Calculated properties

Y3Rh2Ga (P4/mmm) by r²SCAN => volume per atom 20.9 Å3/atom
Hf2Ni3CuIn2 (P3m1) by r²SCAN => volume per atom 15.8 Å3/atom